Lu$_{2}$MnSe$_{4}$ in Fd-3m, S substitutional on Se, doped with 6.25% sulfur by BEEF-vdW → calculated width of the largest electronic gap close to E$_{F}$ 0.712 eV, calculated energy gap between occupied and unoccupied states 0.712 eV
theta-Al$_{2}$O$_{3}$, Fe substitutional on Al (4-fold site), 1 out of 16 by HSE06 → lattice constant a 11.84 Å, unit-cell edge length b 2.916 Å, cell length c 5.640 Å, average nearest-neighbor distance at the 4-coordinate dopant site 1.857 Å, volumetric strain based on volume per atom 1.030 %
Te$_{2}$O$_{3}$F$_{2}$ in P-1, two-dimensional crystal, number of layers: 2 by r2SCAN+D3(BJ) → cleavage energy 0.6 J m-2
Hf$_{4}$FePt in P4/mcc, (1 0 1)-oriented surface, 6.3 Å thick by HSE06 → DOS near E$_{F}$ (about ±0.2 eV) 0.620 states/eV per atom
BiSbTe in Pnma, neutral missing Sb atom, 24-atom supercell, referenced to the pure elements by HSE06 (remark: doubtful: it includes the strain energy of another functional's geometry) → energy of formation 1.3 eV
LaAuO in P4/nmm, (1 0 1)-oriented surface, 3.5 Å thick by HSE12s → calculated E$_{g}$^dir 2.099 eV
LaPt$_{2}$Ge in Pnma, (1 0 0)-oriented surface, 11.4 Å thick by PBEsol → workfunction 4.7 eV
MnNi2 in I41/amd, (001) surface, 16.2 Å film by HSEsol (remark: doubtful: it includes the strain energy of another functional's geometry) → γ$_{surf}$ 1.6 J m-2
AgCu$_{4}$Al$_{3}$ in Pmma by PBEsol → DOS near E$_{F}$ (about ±0.4 eV) 0.234 states/eV per atom
SrZn3Ga in I4mm, neutral Zn vacancy (5-fold site), 25-atom cell by r2SCAN → DOS near E$_{F}$ (about ±0.4 eV) 0.418 states/eV per atom
Ti$_{5}$Al$_{2}$N$_{3}$ in R-3m by mBEEF → DOS near E$_{F}$ (about ±0.4 eV) 0.434 states/eV per atom
MoAl in Fd-3m, (1 1 0)-oriented surface, 8.7 Å thick by PBEsol → DOS near E$_{F}$ (about ±0.2 eV) 0.639 states/eV per atom
Y$_{2}$Pt$_{4}$Al$_{3}$Ge in P-4m2, neutral Al-on-Pt antisite (site 2 of 3), 30-atom supercell, referenced to the pure elements by HSE06 (remark: doubtful: it includes the strain energy of another functional's geometry) → energy of formation 1.7 eV
Hf3VFe8 in R3m, neutral V-on-Hf antisite (next to 12 Fe, 1 Hf and 3 V), 36-atom cell by r2SCAN (remark: doubtful) → DOS near E$_{F}$ (about ±0.4 eV) 0.668 states/eV per atom, DOS spin polarization near E$_{F}$ -10.98 %, net magnetic moment of the simulation cell (spin only) 44.59 μ_B, largest on-site spin moment 2.555 μ_B
Au$_{3}$VSe$_{4}$ in P-43m, Sb substitutional on Se, 1 out of 16 by PBEsol → calculated width of the largest electronic gap close to E$_{F}$ 0.424 eV, calculated energy gap between occupied and unoccupied states 0.000 eV
Ir$_{3}$CoSi$_{2}$ in Pmc2$_{1}$ by PBEsol+DMFT → maximum long-time d-shell magnetic moment in the paramagnetic phase 0.494 μ_B, maximum equal-time d-shell moment 1.478 μ_B